Simulation summary

Formula  Space group  Method  Electron effective mass [mₑ]
Ra2PoF2  I4/mmm  r2SCAN+rVV10  0.21
NiC₂N₄H₂ (nickel(II) bis(hydrogencyanamide))  No. 58  r2SCAN meta-GGA  3.30
ULa₂Tl₃Se₆  No. 12  r2SCAN+rVV10  1.40
C₁₂H₁₂CdI₂N₂  No. 15  r2SCAN+rVV10  1.10
UAg₂Cs₂S₄  No. 12  r2SCAN+rVV10  3.50
CaMnTiP₃O₁₂  No. 9  r2SCAN+U  1.70
MoTi₂Ba₃O₉  No. 12  r2SCAN+U  0.67
VMgCsI₆  No. 5  r2SCAN+U+rVV10  5.00